Calculated properties

PBE+U predicts that zinc selenogallate (ZnGa2Se4) in I-4 (in the unit cell of CdGa2Se4) has a conduction-band effective mass of 0.14 m0.